First-principles data

Crystal; Space group; Method; Magnetisation [T]
BaMnVF7; C2/c; r2SCAN+U; 0.61